DFT results

alpha-NbO2 (I41/a), interstitial P by HSE06 hybrid DFT (remark: this charge state isn't settled) -> shortest P–O bond length, q = +1 1.66 Å, shortest P–O bond length, q = -1 1.74 Å, shortest P–O bond length, q = -3 2.32 Å